Relaxed structures from a DFT study of CH3C(CH2)CH3 adsorbed on Al/Cu-terminated θ-CuAl2(101)

They can include metastable forms and reference structures, such as a clean host or a free molecule. Learned potentials proposed many of the starting structures, and made any amorphous part.

A slab (Al48C4Cu24H8), relaxed in rev-vdW-DF2 with the first 30 atoms held:
84
Lattice="12.0884 0 0 -3.0221 11.6434 0 0 0 25" pbc="T T F"
Al 3.979 2.763 6
Al 10.023 2.763 6
Al 0.957 6.644 6
Al 7.001 6.644 6
Al -2.065 10.525 6
Al 3.979 10.525 6
Cu 0 1.254 6.348
Cu 6.044 1.254 6.348
Cu 3.022 5.135 6.348
Cu 9.066 5.135 6.348
Cu 0 9.016 6.348
Cu 6.044 9.016 6.348
Al 0.957 3.626 6.696
Al 7.001 3.626 6.696
Al 3.979 7.507 6.696
Al 10.023 7.507 6.696
Al 0.957 11.388 6.696
Al 7.001 11.388 6.696
Al 2.065 1.235 7.896
Al 8.11 1.235 7.896
Al -0.957 5.116 7.896
Al 5.088 5.116 7.896
Al 2.065 8.997 7.896
Al 8.11 8.997 7.896
Cu 3.022 3.607 8.244
Cu 9.066 3.607 8.244
Cu 0 7.488 8.244
Cu 6.044 7.488 8.244
Cu 3.022 11.369 8.244
Cu 9.066 11.369 8.244
Al 5.071 2.083 8.588
Al 11.109 2.077 8.582
Al 2.045 5.964 8.594
Al 8.093 5.958 8.594
Al 5.071 9.845 8.59
Al -0.968 9.853 8.588
Al 0.973 3.554 9.731
Al 10.022 7.468 9.727
Al 7.01 3.562 9.759
Al 3.989 7.447 9.759
Al 0.973 11.328 9.762
Al 7.013 11.327 9.759
Cu 3.013 2.037 10.148
Cu 6.03 5.924 10.148
Cu 3.011 9.803 10.148
Cu 9.053 9.81 10.138
Cu 9.051 2.039 10.151
Cu -0.025 5.936 10.169
Al 0.974 0.483 10.504
Al 7.011 0.486 10.506
Al 3.998 4.365 10.504
Al 10.027 4.367 10.511
Al 0.965 8.265 10.505
Al 7.005 8.267 10.495
Al 11.094 1.978 11.636
Al 2.039 5.875 11.619
Al 8.067 5.894 11.631
Al 5.041 1.991 11.653
Al -1.011 9.744 11.662
Al 5.042 9.756 11.656
Cu 3.044 0.414 12.036
Cu 9.092 0.419 12.038
Cu 0.04 4.283 11.973
Cu 6.073 4.308 12.038
Cu 3.043 8.184 12.037
Cu 9.079 8.195 12.008
Al 1.665 2.503 12.336
Al 7.69 2.496 12.338
Al -1.385 6.408 12.349
Al 4.69 6.397 12.345
Al 1.661 10.269 12.348
Al 7.713 10.274 12.349
H 9.63 3.556 14.621
H 0.091 5.991 14.745
H 8.024 5.568 14.849
C -0.928 6.373 14.839
H -1.046 7.46 14.866
H -0.743 3.759 15.082
C 10.14 5.554 15.217
C 10.319 4.074 15.315
H 8.693 7.162 15.311
C 8.768 6.081 15.486
H 10.057 3.72 16.326
H 8.476 5.869 16.529

A slab (Al48C4Cu24H8), relaxed in rev-vdW-DF2 with the first 30 atoms held:
84
Lattice="12.0884 0 0 -3.0221 11.6434 0 0 0 25" pbc="T T F"
Al 3.979 2.763 6
Al 10.023 2.763 6
Al 0.957 6.644 6
Al 7.001 6.644 6
Al -2.065 10.525 6
Al 3.979 10.525 6
Cu 0 1.254 6.348
Cu 6.044 1.254 6.348
Cu 3.022 5.135 6.348
Cu 9.066 5.135 6.348
Cu 0 9.016 6.348
Cu 6.044 9.016 6.348
Al 0.957 3.626 6.696
Al 7.001 3.626 6.696
Al 3.979 7.507 6.696
Al 10.023 7.507 6.696
Al 0.957 11.388 6.696
Al 7.001 11.388 6.696
Al 2.065 1.235 7.896
Al 8.11 1.235 7.896
Al -0.957 5.116 7.896
Al 5.088 5.116 7.896
Al 2.065 8.997 7.896
Al 8.11 8.997 7.896
Cu 3.022 3.607 8.244
Cu 9.066 3.607 8.244
Cu 0 7.488 8.244
Cu 6.044 7.488 8.244
Cu 3.022 11.369 8.244
Cu 9.066 11.369 8.244
Al 5.071 2.077 8.594
Al 11.111 2.082 8.594
Al 2.048 5.964 8.59
Al 8.098 5.972 8.588
Al -0.974 9.845 8.588
Al 5.065 9.839 8.582
Al 7.001 3.587 9.728
Al 7.017 11.316 9.731
Al 0.967 3.565 9.759
Al 3.991 7.446 9.759
Al 10.039 7.446 9.762
Al 0.966 11.325 9.758
Cu 3.007 2.042 10.148
Cu -0.011 5.922 10.148
Cu 6.03 5.929 10.138
Cu 9.057 9.799 10.148
Cu 9.04 2.055 10.169
Cu 3.007 9.801 10.151
Al 0.976 0.484 10.504
Al 7.005 0.485 10.511
Al 3.983 4.386 10.495
Al 10.031 4.384 10.505
Al 0.966 8.248 10.505
Al 7.018 8.245 10.504
Al 5.044 2.013 11.629
Al 11.105 1.993 11.619
Al 5.05 9.739 11.636
Al 2.019 5.874 11.656
Al 8.054 5.862 11.663
Al -1.004 9.753 11.653
Cu 3.051 0.427 12.037
Cu 9.107 0.401 11.974
Cu 0.021 4.303 12.037
Cu 6.057 4.313 12.008
Cu 3.047 8.181 12.038
Cu 9.087 8.176 12.036
Al 1.667 2.515 12.345
Al -1.362 6.388 12.347
Al 4.691 6.392 12.349
Al 1.643 10.257 12.337
Al 7.708 10.265 12.336
Al 7.677 2.523 12.35
H 3.517 11.322 14.601
H 4.967 1.716 14.834
H 9.132 2.062 14.752
C 8.12 2.465 14.84
H 8.023 3.553 14.872
H 5.232 11.491 15.078
C 7.082 1.664 15.21
C 7.232 0.181 15.303
H 5.664 3.298 15.295
C 5.719 2.216 15.473
H 3.931 11.471 16.31
H 5.42 2.011 16.515

A slab (Al48C4Cu24H8), relaxed in rev-vdW-DF2 with the first 30 atoms held:
84
Lattice="12.0884 0 0 -3.0221 11.6434 0 0 0 25" pbc="T T F"
Al 3.979 2.763 6
Al 10.023 2.763 6
Al 0.957 6.644 6
Al 7.001 6.644 6
Al -2.065 10.525 6
Al 3.979 10.525 6
Cu 0 1.254 6.348
Cu 6.044 1.254 6.348
Cu 3.022 5.135 6.348
Cu 9.066 5.135 6.348
Cu 0 9.016 6.348
Cu 6.044 9.016 6.348
Al 0.957 3.626 6.696
Al 7.001 3.626 6.696
Al 3.979 7.507 6.696
Al 10.023 7.507 6.696
Al 0.957 11.388 6.696
Al 7.001 11.388 6.696
Al 2.065 1.235 7.896
Al 8.11 1.235 7.896
Al -0.957 5.116 7.896
Al 5.088 5.116 7.896
Al 2.065 8.997 7.896
Al 8.11 8.997 7.896
Cu 3.022 3.607 8.244
Cu 9.066 3.607 8.244
Cu 0 7.488 8.244
Cu 6.044 7.488 8.244
Cu 3.022 11.369 8.244
Cu 9.066 11.369 8.244
Al 5.079 2.087 8.586
Al 11.106 2.073 8.585
Al 2.033 5.957 8.576
Al 8.086 5.963 8.588
Al -0.972 9.845 8.631
Al 5.053 9.841 8.592
Al 0.942 3.574 9.737
Al 7.016 3.569 9.746
Al 4 7.433 9.693
Al 7.002 11.322 9.742
Al 0.978 11.353 9.742
Al 10.015 7.447 9.759
Cu 9.041 2.041 10.13
Cu 2.994 2.06 10.117
Cu -0.039 5.926 10.141
Cu 6.036 5.93 10.144
Cu 3.038 9.797 10.232
Cu 9.019 9.797 10.151
Al 0.934 0.519 10.48
Al 4.022 4.355 10.47
Al 10.002 4.38 10.503
Al 0.918 8.281 10.516
Al 7.043 0.421 10.55
Al 6.828 8.335 10.617
Al 5.038 1.98 11.624
Al 11.092 2.019 11.644
Al 1.999 5.746 11.609
Al 8.054 5.896 11.628
Al -1.013 9.82 11.699
Cu 2.994 7.993 11.886
Cu 2.978 0.475 11.978
Cu 9.138 0.467 12.015
Cu -0.024 4.308 12.031
Cu 6.078 4.276 12.018
Cu 9.065 8.203 12.027
Al 4.899 9.808 12.165
Al 7.727 2.521 12.33
Al 1.677 2.577 12.332
Al 4.692 6.322 12.344
Al -1.386 6.405 12.343
Al 7.722 10.32 12.333
Al 1.797 10.534 12.319
C 4.127 10.032 14.062
H 2.185 8.059 14.205
C 2.612 10.224 14.19
H 4.662 10.928 14.422
H 5.754 0.723 14.669
H 4.478 9.176 14.668
C 1.933 8.976 14.769
H 0.833 9.062 14.784
C 2.268 11.444 15.053
H 1.18 11.615 15.114
H 2.275 8.817 15.811
H 2.646 11.287 16.082

A slab (Al48C4Cu24H8), relaxed in rev-vdW-DF2 with the first 30 atoms held:
84
Lattice="12.0884 0 0 -3.0221 11.6434 0 0 0 25" pbc="T T F"
Al 3.979 2.763 6
Al 10.023 2.763 6
Al 0.957 6.644 6
Al 7.001 6.644 6
Al -2.065 10.525 6
Al 3.979 10.525 6
Cu 0 1.254 6.348
Cu 6.044 1.254 6.348
Cu 3.022 5.135 6.348
Cu 9.066 5.135 6.348
Cu 0 9.016 6.348
Cu 6.044 9.016 6.348
Al 0.957 3.626 6.696
Al 7.001 3.626 6.696
Al 3.979 7.507 6.696
Al 10.023 7.507 6.696
Al 0.957 11.388 6.696
Al 7.001 11.388 6.696
Al 2.065 1.235 7.896
Al 8.11 1.235 7.896
Al -0.957 5.116 7.896
Al 5.088 5.116 7.896
Al 2.065 8.997 7.896
Al 8.11 8.997 7.896
Cu 3.022 3.607 8.244
Cu 9.066 3.607 8.244
Cu 0 7.488 8.244
Cu 6.044 7.488 8.244
Cu 3.022 11.369 8.244
Cu 9.066 11.369 8.244
Al 5.071 2.083 8.59
Al 11.121 2.091 8.588
Al 2.049 5.964 8.588
Al 8.086 5.958 8.583
Al -0.977 9.845 8.594
Al 5.071 9.839 8.594
Al 10.039 7.435 9.73
Al 6.999 11.35 9.725
Al 0.973 3.565 9.762
Al 7.013 3.565 9.759
Al 3.988 7.444 9.759
Al 0.968 11.328 9.759
Cu 3.011 2.041 10.148
Cu 9.053 2.049 10.137
Cu -0.009 5.918 10.149
Cu 3.009 9.805 10.148
Cu 6.029 5.921 10.151
Cu 9.041 9.818 10.169
Al 0.965 0.503 10.505
Al 7.006 0.504 10.496
Al 3.989 4.367 10.506
Al 10.039 4.365 10.505
Al 0.979 8.245 10.504
Al 7.004 8.249 10.512
Al 8.07 5.859 11.638
Al -0.98 9.755 11.614
Al 5.047 9.776 11.635
Al 5.042 1.993 11.656
Al 11.076 1.981 11.663
Al 2.02 5.872 11.653
Cu 3.043 0.421 12.037
Cu 9.079 0.434 12.008
Cu 0.021 4.295 12.036
Cu 6.069 4.299 12.037
Cu 3.053 8.19 12.039
Cu 9.106 8.163 11.972
Al 1.661 2.507 12.347
Al 7.714 2.513 12.348
Al -1.358 6.383 12.337
Al 4.668 6.377 12.338
Al 1.67 10.279 12.345
Al 7.689 10.3 12.341
H 6.358 7.632 14.666
H 9.2 9.724 14.691
C 8.24 10.233 14.808
H 8.263 11.327 14.825
H 5.033 9.845 14.898
H 8.102 7.62 15.066
C 7.136 9.552 15.224
C 7.132 8.062 15.33
H 5.913 11.334 15.349
C 5.85 10.251 15.523
H 6.863 7.749 16.353
H 5.555 10.075 16.57

A slab (Al48C4Cu24H8), relaxed in rev-vdW-DF2 with the first 30 atoms held:
84
Lattice="12.0884 0 0 -3.0221 11.6434 0 0 0 25" pbc="T T F"
Al 3.979 2.763 6
Al 10.023 2.763 6
Al 0.957 6.644 6
Al 7.001 6.644 6
Al -2.065 10.525 6
Al 3.979 10.525 6
Cu 0 1.254 6.348
Cu 6.044 1.254 6.348
Cu 3.022 5.135 6.348
Cu 9.066 5.135 6.348
Cu 0 9.016 6.348
Cu 6.044 9.016 6.348
Al 0.957 3.626 6.696
Al 7.001 3.626 6.696
Al 3.979 7.507 6.696
Al 10.023 7.507 6.696
Al 0.957 11.388 6.696
Al 7.001 11.388 6.696
Al 2.065 1.235 7.896
Al 8.11 1.235 7.896
Al -0.957 5.116 7.896
Al 5.088 5.116 7.896
Al 2.065 8.997 7.896
Al 8.11 8.997 7.896
Cu 3.022 3.607 8.244
Cu 9.066 3.607 8.244
Cu 0 7.488 8.244
Cu 6.044 7.488 8.244
Cu 3.022 11.369 8.244
Cu 9.066 11.369 8.244
Al 5.07 2.078 8.595
Al 11.094 2.078 8.574
Al 2.046 5.966 8.59
Al 8.102 5.971 8.587
Al -0.977 9.838 8.591
Al 5.08 9.85 8.582
Al 0.966 3.567 9.748
Al 7.005 3.599 9.699
Al 3.994 7.441 9.754
Al 10.031 7.456 9.772
Al 0.962 11.32 9.759
Al 7.005 11.344 9.776
Cu 3.013 2.038 10.144
Cu -0.021 5.921 10.143
Cu 6.032 5.921 10.144
Cu 2.994 9.795 10.135
Cu 9.048 9.806 10.145
Cu 9.043 2.019 10.193
Al 1 0.462 10.507
Al 7.029 0.462 10.498
Al 3.99 4.374 10.494
Al 10.003 4.383 10.513
Al 0.956 8.248 10.507
Al 7.049 8.214 10.475
Al 11.164 2.03 11.504
Al 5.053 9.715 11.541
Al 2.017 5.873 11.646
Al 5.034 1.99 11.653
Al 8.044 5.859 11.687
Al -1.008 9.746 11.659
Cu 3.05 0.417 12.039
Cu 0.031 4.312 12.03
Cu 6.038 4.317 12.028
Cu 3.044 8.179 12.027
Cu 9.091 8.17 12.057
Cu 9.132 0.459 12.246
Al 7.659 2.559 12.207
Al 1.691 2.529 12.337
Al -1.368 6.377 12.349
Al 7.676 10.195 12.275
Al 1.649 10.253 12.338
Al 4.67 6.381 12.353
C 8.375 1.554 14.065
C 9.208 0.394 14.351
H 7.328 1.442 14.388
H 8.826 2.509 14.378
H 4.515 10.63 14.435
H 11.076 1.52 14.499
H 6.09 9.922 14.881
C 5.476 10.834 14.932
H 8.208 11.438 14.919
C 10.563 0.668 14.97
H 10.417 0.913 16.041
H 5.262 11.032 16
